We ran r²SCAN+rVV10 on the reaction Si-CH3 + CH3OH → Si-OCH3 + CH4 of one molecule with one Si-CH3 bond in porous OSG low-k dielectric (SiCOH) with Si:CH3 = 3:2 (represented by Si<sub>27</sub>C<sub>18</sub>O<sub>45</sub>H<sub>54</sub>) (at one 1.85 Å bond picked for a low product, with the attacked Si bonded to 3 O and 1 C, and the leaving C to 3 H and 1 Si at angles of 111°, 111° and 112° to the bond, before the molecule comes) (remark: the glass is a bond-switching model) and found that its Bader charge of the attacked Si is 3.15 e and its Bader charge of the leaving C is -0.73 e.
We ran r²SCAN+rVV10 on the reaction Si-CH3 + H2S → Si-SH + CH4 of one molecule with one Si-CH3 bond in Si<sub>40</sub>C<sub>44</sub>H<sub>60</sub> model of a-SiC:H at 42 at% H (typical Si–C bond of 1.88 Å, with 4 C around the attacked Si and 3 H plus 1 Si on the leaving C, at angles of 106°, 108° and 120° to the bond, reactant complex) (remark: the glass is a bond-switching model) and found that its Bader charge of the attacked Si is 2.78 e, its Bader charge of the leaving C is -0.72 e, its Bader charge of the molecule's S is 0.09 e and its Bader charge of the transferred H is -0.03 e.
When the reaction Si-N + H2S → Si-SH + H-N of one molecule with one Si-N bond in amorphous Si2N2O (at one 1.72 Å bond picked for a low transition state, with the attacked Si bonded to 1 O and 3 N, and the leaving N to 3 Si at angles of 87° and 122° to the bond, before the molecule comes) is calculated with r²SCAN+rVV10 (remark: a learned potential made the glass), the Bader charge of the attacked Si is 3.13 e and the Bader charge of the leaving N is -2.29 e.